First-principles data

With PBE, we obtain for Mg6FeNiO8 in Fm-3m, cubic (remark: not the ground state; doubtful) a net magnetic moment μ of 0.3 μB per atom. Calculations on CsRbMnCl4 in I4mm, tetragonal (spins antiparallel between neighbouring (101) planes) with r2SCAN yield a net magnetic moment μ of 0.0 μB per atom.